Simulation summary

formula & space group & case & functional & remark & isotropic ⁹¹Zr hyperfine coupling a [MHz] \\
\hline
monoclinic ZrO2 & No. 14 & Al on the Zr site neighboring an O vacancy, charge +2, spin 1/2, on the O site with 3 Zr at a mean 2.09 Å, about C1 symmetry, nucleus: Zr with 7 O at 2.04 to 2.28 Å, 4.73 Å from the atom with the most spin & r2SCAN on HSE06 geometries & the isotropic part is numerically unsure by about 3 MHz; the isotropic part lacks core polarization; in a test radical the isotropic part was over 25% off the all-electron value & -4.02 \\